First-principles data

At the r2SCAN on r2SCAN+rVV10 geometries level, a free-standing (101) film of 5 cation layers cut from tetragonal (P42/nmc) ZrO2 (indexed on a 3.6 × 3.6 × 5.2 Å cell, with 1 × (3 O replaced by 2 N) on each face per 45 Å² cell) (remark: not checked against measurements) shows an energy of the uncleaved crystal above the bulk monoclinic phase (space group P21/c) of 79.8 meV per cation.

At the optB88-vdW//rev-vdW-DF2 level, H transfer from adsorbed cyclo[CH$_{2}$CH$_{2}$CHCHCH] to the Ir(111) surface to form adsorbed cyclopentadiene (remark: the same calculation in rev-vdW-DF2 missed its lab check) shows an energy barrier for the surface reaction from the adsorbed initial state of 0.48 eV.

At the optB88-vdW//rev-vdW-DF2 level, H2 adsorbed on Mo(321) precovered with 16.2 Si per nm² (1.11 nm² cell) (remark: the same calculation in rev-vdW-DF2 missed its lab check on clean surfaces) shows an adsorption energy (negative values indicate binding) of -0.09 eV.

According to r2SCAN on r2SCAN+rVV10 geometries, an N atom (bonded to 3 Si, and to Ti of the surface) of intact adsorbed trisilylamine on bare TiN (100) substrate (adsorbed at an areal density of 0.86/nm²) (remark: at best metastable, as a reacted form is lower) has a ground-state q$_{Bader}$(N) of -2.27 e, a QTAIM charge of N in the presence of the core hole, including the hole's charge of -1.76 e and a ΔN$_{Bader}$ of the adsorbate (core-hole state minus ground state, overestimates charge transfer) of 0.60.

According to scalar-relativistic Hartree-Fock, a single gas-phase pair of neutral Kr and Lu atoms (lowest electronic state obtained, classical binary collision, repulsive part of the potential only, energy in the centre-of-mass frame) (remark: not checked against measurements) has a diffusion cross section at 100 eV of 5.27 Å², a diffusion cross section at 300 eV of 3.21 Å², a diffusion cross section at 1000 eV of 1.76 Å² and a diffusion cross section at 3000 eV of 0.977 Å².

At the r2SCAN+rVV10 level, the etch step (*Si)GeCl3 + HCl(g) → *SiH + GeCl4(g) (HCl breaking the last Ge-Si back bond; once the site has reacted with 2 Cl2) on Si$_{0.5}$Ge$_{0.5}$(100) 2×1 with a single Cl bonded to each dimer atom (one Ge at the site coordinated before the step to Cl at 2.17, 2.17 and 2.17 Å and Si at 2.52 Å, 1.22 nm² simulation cell) (remark: includes the strain of a crowded layer; one random arrangement of the alloy) shows a d_Si-H (new bond, product) of 1.47 Å.

At the PBEsol on rescaled r2SCAN geometries level, cleavage on the (100) plane of NaCl in Fm-3m (cut between atomic planes 2.80 Å apart, with Na and Cl outermost on both sides) (remark: not checked against measurements) shows a relaxed work of separation W$_{sep}$ in the 1×1 surface cell (both surfaces combined) of 0.343 J m-2, an unrelaxed work of separation (both surfaces combined) of 0.358 J m-2 and a rigid-block cohesive strength estimated at the separation of maximum traction in r2SCAN of 2.87 GPa.

According to a mean-field microkinetic model on optB88-vdW//rev-vdW-DF2 (worse than guessing on published processes), thermal ALD of rhodium films on Rh(111) from RhCl₃, with N₂H₄ as the second reactant (doses: 10 Pa for 2 s then 100 Pa for 10 s, with 5 s purges) (remark: this model missed its lab check) has a low-temperature edge of the ALD window for temperatures scanned from 50 to 400 °C of 200 °C and a T$_{max}$ of the ALD window (temperature scan from 50 to 400 °C) of 275 °C.

According to RPBE, Mn_3 cluster on the clean distorted cubic TaN(100) surface (no reaction with the surface) (remark: the same calculation in r2SCAN+rVV10 missed its lab check; a much lower form may have been missed; rests on an intact structure that is metastable against reacting with the surface; a soft, vacancy-free slab, unlike the real crystal) has an energy of the heaped or upright form less the flat-lying form of 1.99 eV.

At the rev-vdW-DF2 level, the surface reaction SiHCl$_{2}$* → SiHCl* + Cl* on the Si-terminated PtSi(011) surface (axes b < a < c) (remark: this method missed its lab check; no saddle was found on the path) shows an activation energy along the proposed path, from the adsorbed reactant of 0.27 eV.

At the HISS level, an Ga3≡N• dangling bond near the Al$_{2}$SiO$_{5}$/GaN(0001) interface (1.2 Å deep in GaN, interface 2, N-face (000$\bar{1}$) GaN/Al$_{2}$SiO$_{5}$) (remark: one site in one model; the same calculation in HSE06 failed its lab check on Si and SiC) shows a +1/0 CTL relative to the GaN VBM of 1.37 eV and a 0/-1 CTL relative to the GaN VBM of 2.09 eV.

According to B3LYP-D4/C-PCM, the sixth intermediate in the aqueous cleavage of the Si-N bond of Si(NH2)2F-NHSiH3 (a cluster model of silicon nitride) by F⁻ (6 further explicit waters, etchant at 1 mol/L, associative path; at this point: adduct) has an interatomic distance r(Si-N) for the bond to the departing group of 1.830 Å, an interatomic distance between Si and O in the new bond of 1.669 Å and a bond angle between the newly attached and departing groups of 96 deg.